{"compound": "gas-phase dissociative electron attachment e⁻ + AgMe → Ag⁻ + CH3", "method": "B2GP-PLYP-D3(BJ)//ωB97X-D3(BJ)", "remark": "not checked against measurements", "Eth (thermochemical, 0 K) [eV]": 0.63}
{"compound": "solid Rh(C5Me5)(cod)", "system": "molecular crystal, space group P21/c, 4 formula units per primitive cell, hypothetical packing copied from the Co analogue", "method": "r2SCAN-D4//rev-vdW-DF2", "remark": "the same calculation in rev-vdW-DF2 missed its lab check on differences between like compounds; melting and decomposition are ignored; this method overstates metal-organics' vapor pressures, on average over tenfold; a very soft mode may overstate the entropy and pressure", "base-10 logarithm of the vapor pressure in Pa at 25 °C": -0.5, "base-10 logarithm of the vapor pressure in Pa at 75 °C": 1.9, "base-10 logarithm of the vapor pressure in Pa at 125 °C": 3.7, "base-10 logarithm of the vapor pressure in Pa at 175 °C": 5.1, "sublimation temperature at 1 Torr vapor pressure [K]": 353}
{"compound": "In2O3 (amorphous)", "system": "In atom (with a share of the trapped electrons; neighbours O at 2.08, 2.11, 2.19 and 2.45 Å; nearest metal In at 2.73 Å; 3.54 Å from the defect) at interstitial H (charge -1; as a hydroxyl; nearest metals In at 2.6 Å, In at 2.7 Å, In at 2.8 Å, In at 2.9 Å and In at 3.0 Å)", "method": "DFT-r2SCAN", "remark": "not checked against measurements; a learned potential made the glass; metals trap two of the electrons, and in HSE06 such forms are almost never as stable as charge +1; includes a lasting rearrangement of the glass; without the cell's charged background, about 0.2 eV higher per unit of positive charge; with the core hole its sign may differ", "initial-state indium 1s core-electron binding energy minus its mean value in the film without defects [eV]": 0.49, "initial-state ΔBE(In 1s) vs. the same atom without the defect [eV]": 0.22}
{"compound": "Pca2₁ Hf0.5Zr0.5O2 with 6.25% Gd on cation sites, compensated by vacancies on 1.56% of O sites", "system": "(001) film at 0% biaxial strain, one quasi-random Hf15Zr15Gd2O63 cell", "method": "r2SCAN+rVV10", "average effective coordination number of Gd": 6.4, "average bond length of Gd [Å]": 2.294, "average effective coordination number of Hf": 6.7, "average bond length of Hf [Å]": 2.131, "average effective coordination number of Zr": 6.6, "average bond length of Zr [Å]": 2.142}
{"compound": "4H-SiC", "space_group": "P63mc", "system": "Co on C's site, 4H polytype, quasi-cubic (k) C site, charge -1, Co relaxed off the site, like an interstitial beside a vacancy, no free-carrier scattering, 1e20 defects/cm³, averaged over directions", "method": "PBEsol (partly with r2SCAN force constants) + T-matrix and Boltzmann transport", "remark": "the same calculation in r2SCAN missed its lab check on dopants that give free carriers; the defect's scattering is probably a little low; from a small supercell, whose images affect the defect strongly", "300 K lattice thermal conductivity with phonon MFPs boundary-limited to 20 nm [W/m-K]": 20.6, "300 K lattice thermal conductivity with phonon MFPs boundary-limited to 100 nm [W/m-K]": 37.1, "300 K lattice thermal conductivity with phonon MFPs boundary-limited to 1000 nm [W/m-K]": 59.4}
{"compound": "La,Ta-codoped polar orthorhombic HfO2 (Pca2₁) with 3.12% La and 3.12% Ta on the cation sites", "system": "stress-free, one quasi-random Hf30LaTaO64 cell", "method": "r2SCAN+rVV10", "mean qB(La) [e]": 2.15, "mean qB(Hf) [e]": 2.73, "mean qB(Ta) [e]": 3.04, "mean qB(O) [e]": -1.36}
{"compound": "amorphous InGaZnO4 of low density (5.53 g/cm³)", "system": "O atom (bonded to 1 In, 1 Ga and 2 Zn; 3.26 Å from the defect) at an O vacancy (charge 0; the missing O was bonded to 2 In, 1 Ga and 1 Zn; nearest metals Zn at 1.5 Å, Ga at 1.6 Å, In at 2.3 Å, In at 2.6 Å and Zn at 3.8 Å)", "method": "DFT-r2SCAN", "remark": "such values missed their lab check; a learned potential made the glass; the sign means little, as η is near 1", "C_Q(¹⁷O) [MHz]": -3.79, "asymmetry parameter of the nuclear quadrupole interaction": 0.90}
{"compound": "amorphous In-Ga-Zn-O (In:Ga:Zn = 1:1:4)", "system": "O atom (bonded to 1 In and 3 Zn; 3.23 Å from the defect) at interstitial H (charge +1; as a hydroxyl; nearest metals Zn at 2.3 Å, Ga at 2.5 Å, Zn at 2.5 Å, In at 2.6 Å and Zn at 2.9 Å)", "method": "DFT-r2SCAN", "remark": "not checked against measurements; a learned potential made the glass; includes a lasting rearrangement of the glass; without the cell's charged background, about 0.2 eV higher per unit of positive charge; with the core hole its sign may differ", "initial-state oxygen 1s core-electron binding energy minus its mean value in the film without defects [eV]": 0.00, "initial-state ΔBE(O 1s) vs. the same atom without the defect [eV]": 0.39}